Simulation summary

HSE06 gives AlInGe2O7 (No. 74) a calculated band gap of 3.63 eV.